Compound & Case & Functional & Remark & Bader charge on the attacked Si atom [e] & Bader charge of the leaving carbon [e] & net Bader charge on the reacting molecule's Br [e] & Bader charge of the transferred hydrogen [e] \\
\hline
amorphous silicon oxycarbide with 9% C and no H (modelled as Si42C10O64) & reaction Si-C + HBr → Si-Br + H-C of one molecule with one Si-C bond, at one 1.88 Å bond picked for a low transition state, with the attacked Si bonded to 2 O and 2 C, and the leaving C to 4 Si at angles of 87°, 109° and 139° to the bond, at the transition state & r²SCAN+rVV10 & the glass is a bond-switching model & 2.92 & -2.27 & -0.61 & 0.10 \\